C1 N4 Zr5 [#166], under an applied pressure of 6 GPa | PBEsol | density of states within about 0.2 eV of the Fermi level 0.319 states/eV per atom
Hf2 Nb3 [#69], under biaxial strain of -0.75% in the (100) plane | MS2 | density of states within about 0.2 eV of the Fermi level 1.568 states/eV per atom
Au2 Li1 [#164] | optB88-vdW | density of states within about 0.2 eV of the Fermi level 0.259 states/eV per atom | mean Fermi velocity 11.95 10⁵ m/s | shear modulus (Hill average) 22.62 GPa | Young's modulus (Hill average) 62.86 GPa | elastic constant C11 160.8 GPa | elastic constant C12 112.9 GPa
Ag2 Au1 Ir1 Lu4 [#166], uniaxial [0001] strain of -2.4% | PBEsol | density of states within about 0.2 eV of the Fermi level 0.558 states/eV per atom | energy relative to the unstrained cell 5.331 meV/atom | uniaxial stress, positive in tension -3.610 GPa
Ge1 S2 Sn1 Te2 [#6] | PBE+D3(BJ) | density of states within about 0.2 eV of the Fermi level 0.373 states/eV per atom
Cd3 Cu3 P4 [#111], under an applied pressure of 6 GPa | LDA (remark: doubtful) | density of states within about 0.2 eV of the Fermi level 0.440 states/eV per atom
B2 NiMn [#221] | LAK | density of states within about 0.2 eV of the Fermi level 0.337 states/eV per atom | mean Fermi velocity 6.011 10⁵ m/s | spin polarisation near the Fermi level -11.12 % | largest spin moment on one atom 3.935 μB
calcium subnitride (Ca₂N) [#166], under an applied pressure of 1.5 GPa | LDA | density of states within about 0.2 eV of the Fermi level 0.316 states/eV per atom | mean Fermi velocity 4.392 10⁵ m/s